Within RPBE + transition-state theory with r2SCAN vibrations, Co-Si divacancy in CoSi (P213) (remark: the same calculation in r2SCAN missed its lab check on diffusion in compounds; a lower path may exist) is found to have a lg D of the migrating defect, D in cm² s⁻¹, 300 °C of -13.9. A Rh interstitial in Rh2 Si1 (Pnma) was studied in PBEsol + transition-state theory with r2SCAN vibrations (remark: the same calculation in r2SCAN missed its lab check on diffusion in compounds), where its log10 of the defect diffusion coefficient along the a axis in cm²/s at 300 °C equals -6.7. Within r2SCAN + transition-state theory with r2SCAN vibrations, a Zr interstitial in Si1 Zr1 (Cmcm) (remark: this method missed its lab check on diffusion in compounds; its lowest form is Zr on Si's site plus Si interstitial; a lower path may exist) is found to have a log10(D_defect,c / cm² s⁻¹) at 300 °C of -12.7. the Ti adatom on Al-terminated Cmmm Al2Ti(001) (ideal cut, lowest-energy termination, with the a axis shorter than b) was studied in PBEsol + transition-state theory with r2SCAN vibrations (remark: the same calculation in r2SCAN missed its lab check on pure metals' adatoms; its lowest form is Ti on Al's site plus Al adatom; this ideal face wouldn't be stable in equilibrium), where its log₁₀(D∥ / cm² s⁻¹) of the defect at 300 °C, parallel to [100] equals -11.3, its log10 surface mass diffusivity δD [cm³/s], stoichiometric crystal, [100] direction, 100 °C equals -38.1, its log10 surface mass diffusivity δD [cm³/s], stoichiometric crystal, [100] direction, 300 °C equals -28.0 and its log10 surface mass diffusivity δD [cm³/s], stoichiometric crystal, [100] direction, 400 °C equals -25.2. Within PBEsol + transition-state theory with r2SCAN vibrations, the Si monovacancy on the Si termination of CsCl-type OsSi(111) (ideal cut, lowest-energy termination) (remark: the same calculation in r2SCAN missed its lab check on pure metals' adatoms; this ideal face wouldn't be stable in equilibrium) is found to have a common logarithm of the diffusion coefficient of the individual defect in cm²/s at 300 °C of -6.0, a log10 of the surface mass-transport diffusivity δD (cm³/s) at 100 °C, stoichiometric crystal of -41.6, a log10 of the surface mass-transport diffusivity δD (cm³/s) at 300 °C, stoichiometric crystal of -30.3 and a log10 of the surface mass-transport diffusivity δD (cm³/s) at 400 °C, stoichiometric crystal of -27.2. Within PBEsol + transition-state theory with r2SCAN vibrations, Al_Cu-V_Cu pair in Al1 Cu1 (C2/m) (cell with β = 125°) (remark: the same calculation in r2SCAN missed its lab check on diffusion in compounds; a lower path may exist) is found to have a log10 of the defect diffusion coefficient along the a axis in cm²/s at 300 °C of -14.5. Within RPBE + transition-state theory with r2SCAN vibrations, the Zr vacancy on Al/Zr-terminated CrB-type ZrAl(001) (ideal cut) (remark: the same calculation in r2SCAN missed its lab check on pure metals' adatoms; its lowest form is Al vacancy plus Al on Zr's site; uses lower magnetic states in which it wasn't relaxed; this ideal face wouldn't be stable in equilibrium) is found to have a log₁₀(D∥ / cm² s⁻¹) of the defect at 300 °C, parallel to [100] of -17.5, a log10 surface mass diffusivity δD [cm³/s], stoichiometric crystal, [100] direction, 100 °C of -43.5, a log10 surface mass diffusivity δD [cm³/s], stoichiometric crystal, [100] direction, 300 °C of -31.4 and a log10 surface mass diffusivity δD [cm³/s], stoichiometric crystal, [100] direction, 400 °C of -28.0. Within RPBE + transition-state theory with r2SCAN vibrations, the Pd adatom on the Pd/Si-terminated (11-21) surface of Fe2P-type Pd2Si (top atoms shifted to the lowest form found in the cut's own cell) (remark: the same calculation in r2SCAN missed its lab check on pure metals' adatoms; the vibrations may not be converged with the k-points; the crystal distorts easily, so it may depend on the cell; may be far off, as the crystal is nearly unstable; the path runs obliquely to this direction) is found to have a log10 of the defect diffusion coefficient in cm²/s at 300 °C perpendicular to [11-2] of -7.0, a log10 of the mass-transfer surface diffusivity δs·Ds in cm^3/s across [11-2] at 100 °C, stoichiometric composition of -25.8, a log10 of the mass-transfer surface diffusivity δs·Ds in cm^3/s across [11-2] at 300 °C, stoichiometric composition of -19.8 and a log10 of the mass-transfer surface diffusivity δs·Ds in cm^3/s across [11-2] at 400 °C, stoichiometric composition of -18.1. Within r2SCAN + transition-state theory with r2SCAN vibrations, a Ca vacancy in Ca1 Si2 (R-3m) (remark: this method missed its lab check on diffusion in compounds) is found to have a log10 of the basal-plane defect diffusion coefficient in cm²/s at 300 °C of -12.1. Within r2SCAN + transition-state theory with r2SCAN vibrations, Al surface vacancy on AuAl(001) (P21/m, Al-terminated) (ideal cut, lowest-energy termination, cell with β = 92°) (remark: this method missed its lab check on pure metals' adatoms; its lowest form is 2 × Al vacancy plus Al on Au's site plus Au on Al's site plus Al adatom; a lower form of the defect may exist; may depend on the cell's size; this ideal face wouldn't be stable in equilibrium) is found to have a log₁₀(D∥ / cm² s⁻¹) of the defect at 300 °C, parallel to [010] of -9.1. Within PBEsol + transition-state theory with r2SCAN vibrations, a single Si vacancy at the mixed Ni/Si-terminated NiSi(010) surface (MnP type) (ideal cut) (remark: the same calculation in r2SCAN missed its lab check on pure metals' adatoms; its lowest form is 2 × Si vacancy plus Si on Ni's site plus Ni adatom; a lower form of the defect may exist; this ideal face wouldn't be stable in equilibrium) is found to have a log10 of the defect diffusion coefficient in cm²/s at 300 °C perpendicular to [100] of -9.4, a log10 of the mass-transfer surface diffusivity δs·Ds in cm^3/s across [100] at 100 °C, stoichiometric composition of -34.7, a log10 of the mass-transfer surface diffusivity δs·Ds in cm^3/s across [100] at 300 °C, stoichiometric composition of -25.7 and a log10 of the mass-transfer surface diffusivity δs·Ds in cm^3/s across [100] at 400 °C, stoichiometric composition of -23.2. a missing aluminum atom on the L12 Al3Sc(100) surface terminated by both aluminum and scandium (ideal cut, lowest-energy termination) was studied in PBEsol + transition-state theory with r2SCAN vibrations (remark: the same calculation in r2SCAN missed its lab check on pure metals' adatoms; uses lower magnetic states in which it wasn't relaxed), where its common logarithm of the diffusion coefficient of the individual defect in cm²/s at 300 °C equals -21.7, its log10 of the surface mass-transport diffusivity δD (cm³/s) at 100 °C, stoichiometric crystal equals -56.3, its log10 of the surface mass-transport diffusivity δD (cm³/s) at 300 °C, stoichiometric crystal equals -38.9 and its log10 of the surface mass-transport diffusivity δD (cm³/s) at 400 °C, stoichiometric crystal equals -34.1. Si_Pd-V_Pd pair in Pd1 Si1 (Pnma) was studied in RPBE + transition-state theory with r2SCAN vibrations (remark: the same calculation in r2SCAN missed its lab check on diffusion in compounds; a lower path may exist), where its log10 of the defect diffusion coefficient along the a axis in cm²/s at 300 °C equals -18.0. Mo_Al-V_Al pair in Al8 Mo3 (C2/m) (cell with β = 101°) was studied in r2SCAN + transition-state theory with r2SCAN vibrations (remark: this method missed its lab check on diffusion in compounds; a lower path may exist; uses lower magnetic states in which it wasn't relaxed), where its log10 of the defect diffusion coefficient along the a axis in cm²/s at 300 °C equals -22.1. the Al vacancy on Al/Lu-terminated C15 Al2Lu(110) (ideal cut, lowest-energy termination) was studied in r2SCAN + transition-state theory with r2SCAN vibrations (remark: this method missed its lab check on pure metals' adatoms; its lowest form is Al vacancy plus Al on Lu's site plus Lu on Al's site; a lower path may exist; uses lower magnetic states in which it wasn't relaxed; a lower electronic state may exist; this ideal face wouldn't be stable in equilibrium), where its log10 of the defect diffusion coefficient in cm²/s at 300 °C perpendicular to [-110] equals -22.2, its log10 of the mass-transfer surface diffusivity δs·Ds in cm^3/s across [-110] at 100 °C, stoichiometric composition equals -50.5, its log10 of the mass-transfer surface diffusivity δs·Ds in cm^3/s across [-110] at 300 °C, stoichiometric composition equals -35.5 and its log10 of the mass-transfer surface diffusivity δs·Ds in cm^3/s across [-110] at 400 °C, stoichiometric composition equals -31.4. Si vacancy in CoSi2 (Fm-3m) was studied in PBEsol + transition-state theory with r2SCAN vibrations (remark: the same calculation in r2SCAN missed its lab check on diffusion in compounds; the vibrations may not be converged with the k-points), where its lg D of the migrating defect, D in cm² s⁻¹, 300 °C equals -16.1. a single Si adatom on the Rh/Si-terminated surface of the MnP-type RhSi(010) slab (ideal cut) was studied in RPBE + transition-state theory with r2SCAN vibrations (remark: the same calculation in r2SCAN missed its lab check on pure metals' adatoms), where its log₁₀(D∥ / cm² s⁻¹) of the defect at 300 °C, parallel to [100] equals -10.7, its log10 surface mass diffusivity δD [cm³/s], stoichiometric crystal, [100] direction, 100 °C equals -27.3, its log10 surface mass diffusivity δD [cm³/s], stoichiometric crystal, [100] direction, 300 °C equals -21.3 and its log10 surface mass diffusivity δD [cm³/s], stoichiometric crystal, [100] direction, 400 °C equals -19.7. Within RPBE + transition-state theory with r2SCAN vibrations, the Ni adatom on Al/Ni-terminated D513 Ni2Al3(11-20) (ideal cut) (remark: the same calculation in r2SCAN missed its lab check on pure metals' adatoms; uses lower magnetic states in which it wasn't relaxed; this ideal face wouldn't be stable in equilibrium) is found to have a log10 of the defect diffusion coefficient in cm²/s at 300 °C perpendicular to [001] of -20.9, a log10 of the mass-transfer surface diffusivity δs·Ds in cm^3/s across [001] at 100 °C, stoichiometric composition of -42.8, a log10 of the mass-transfer surface diffusivity δs·Ds in cm^3/s across [001] at 300 °C, stoichiometric composition of -31.1 and a log10 of the mass-transfer surface diffusivity δs·Ds in cm^3/s across [001] at 400 °C, stoichiometric composition of -27.9. the Si vacancy on Mo/Si-terminated A15 Mo3Si(100) (ideal cut, lowest-energy termination) was studied in PBEsol + transition-state theory with r2SCAN vibrations (remark: the same calculation in r2SCAN missed its lab check on pure metals' adatoms; a lower path may exist), where its defect diffusion coefficient at 300 °C along the faster of two perpendicular surface axes (log10 of the value in cm²/s) equals -23.8, its log10 δD (surface mass transport, cm³/s, 100 °C, faster of two perpendicular surface axes, stoichiometric crystal) equals -82.9, its log10 δD (surface mass transport, cm³/s, 300 °C, faster of two perpendicular surface axes, stoichiometric crystal) equals -56.4 and its log10 δD (surface mass transport, cm³/s, 400 °C, faster of two perpendicular surface axes, stoichiometric crystal) equals -49.0. Cu vacancy pair in Cu (Fm-3m) was studied in RPBE + transition-state theory with r2SCAN vibrations (remark: the same calculation in r2SCAN missed its lab check on diffusion in compounds, but not in pure metals), where its lg D of the migrating defect, D in cm² s⁻¹, 300 °C equals -6.6. Within r2SCAN + transition-state theory with r2SCAN vibrations, an Al interstitial in Al5 Mo1 (R-3c) (remark: this method missed its lab check on diffusion in compounds) is found to have a log10 of the basal-plane defect diffusion coefficient in cm²/s at 300 °C of -4.5. the Si vacancy on Ni/Si-terminated δ-Ni2Si(101) (ideal cut, lowest-energy termination) was studied in r2SCAN + transition-state theory with r2SCAN vibrations (remark: this method missed its lab check on pure metals' adatoms; may include the magnetism of the slab's underside; uses lower magnetic states in which it wasn't relaxed), where its log₁₀(D∥ / cm² s⁻¹) of the defect at 300 °C, parallel to [010] equals -15.4, its log10 surface mass diffusivity δD [cm³/s], stoichiometric crystal, [010] direction, 100 °C equals -42.4, its log10 surface mass diffusivity δD [cm³/s], stoichiometric crystal, [010] direction, 300 °C equals -31.0 and its log10 surface mass diffusivity δD [cm³/s], stoichiometric crystal, [010] direction, 400 °C equals -27.8. Al-Ta divacancy in Al3Ta (I4/mmm) (D022 structure) was studied in PBEsol + transition-state theory with r2SCAN vibrations (remark: the same calculation in r2SCAN missed its lab check on diffusion in compounds; a lower path may exist), where its log10(D_defect,c / cm² s⁻¹) at 300 °C equals -30.3. Ni on Al's site paired with one Al vacancy in Ni5Al3 (Cmmm) (with the a axis shorter than b) was studied in PBEsol + transition-state theory with r2SCAN vibrations (remark: the same calculation in r2SCAN missed its lab check on diffusion in compounds; a lower path may exist; a lower form of the defect may exist), where its log10 of the defect diffusion coefficient along the a axis in cm²/s at 300 °C equals -19.6. Within RPBE + transition-state theory with r2SCAN vibrations, Pt on Al's site paired with one Al vacancy in PtAl (P213) (remark: the same calculation in r2SCAN missed its lab check on diffusion in compounds) is found to have a lg D of the migrating defect, D in cm² s⁻¹, 300 °C of -11.7. Within RPBE + transition-state theory with r2SCAN vibrations, Pt-Al divacancy in Pt2Al3 (P-3m1) (remark: the same calculation in r2SCAN missed its lab check on diffusion in compounds; a lower path may exist; an unusually large prefactor, for which the harmonic approximation is untested) is found to have a log10(D_defect,c / cm² s⁻¹) at 300 °C of -18.4. an adsorbed Os atom on Al-terminated OsAl(100) (CsCl type) (ideal cut, lowest-energy termination) was studied in r2SCAN + transition-state theory with r2SCAN vibrations (remark: this method missed its lab check on pure metals' adatoms; uses lower magnetic states in which it wasn't relaxed), where its common logarithm of the diffusion coefficient of the individual defect in cm²/s at 300 °C equals -17.1, its log10 of the surface mass-transport diffusivity δD (cm³/s) at 100 °C, stoichiometric crystal equals -62.2, its log10 of the surface mass-transport diffusivity δD (cm³/s) at 300 °C, stoichiometric crystal equals -43.1 and its log10 of the surface mass-transport diffusivity δD (cm³/s) at 400 °C, stoichiometric crystal equals -37.8. the Si vacancy on Si-terminated CsCl-type RuSi(210) (ideal cut, lowest-energy termination) was studied in r2SCAN + transition-state theory with r2SCAN vibrations (remark: this method missed its lab check on pure metals' adatoms; this ideal face wouldn't be stable in equilibrium), where its log₁₀(D∥ / cm² s⁻¹) of the defect at 300 °C, parallel to [001] equals -11.1, its log10 surface mass diffusivity δD [cm³/s], stoichiometric crystal, [001] direction, 100 °C equals -28.7, its log10 surface mass diffusivity δD [cm³/s], stoichiometric crystal, [001] direction, 300 °C equals -22.2 and its log10 surface mass diffusivity δD [cm³/s], stoichiometric crystal, [001] direction, 400 °C equals -20.4. the Si vacancy on the Si termination of C49-phase ZrSi2(021) (ideal cut) was studied in RPBE + transition-state theory with r2SCAN vibrations (remark: the same calculation in r2SCAN missed its lab check on pure metals' adatoms; another, rearranged cut of this plane is lower; this ideal face wouldn't be stable in equilibrium), where its log₁₀(D∥ / cm² s⁻¹) of the defect at 300 °C, parallel to [100] equals -9.5, its log10 surface mass diffusivity δD [cm³/s], stoichiometric crystal, [100] direction, 100 °C equals -26.8, its log10 surface mass diffusivity δD [cm³/s], stoichiometric crystal, [100] direction, 300 °C equals -20.9 and its log10 surface mass diffusivity δD [cm³/s], stoichiometric crystal, [100] direction, 400 °C equals -19.3. Within RPBE + transition-state theory with r2SCAN vibrations, a Si interstitial in Si1 Zr2 (I4/mcm) (remark: the same calculation in r2SCAN missed its lab check on diffusion in compounds; a lower path may exist) is found to have a log10 of the basal-plane defect diffusion coefficient in cm²/s at 300 °C of -13.8. the Si vacancy on Si-terminated fluorite NiSi2(111) (ideal cut, lowest-energy termination) was studied in r2SCAN + transition-state theory with r2SCAN vibrations (remark: this method missed its lab check on pure metals' adatoms; this ideal face wouldn't be stable in equilibrium), where its common logarithm of the diffusion coefficient of the individual defect in cm²/s at 300 °C equals -11.7. the Al vacancy on Al/Cu-terminated θ-CuAl2(101) (top atoms shifted to the lowest form found in the cut's own cell) was studied in PBEsol + transition-state theory with r2SCAN vibrations (remark: the same calculation in r2SCAN missed its lab check on pure metals' adatoms; its lowest form is Al vacancy plus Al on Cu's site plus Cu on Al's site; this form of the face wouldn't be stable in equilibrium; the path runs obliquely to this direction), where its log10 of the defect diffusion coefficient in cm²/s at 300 °C perpendicular to [-1-11] equals -7.4.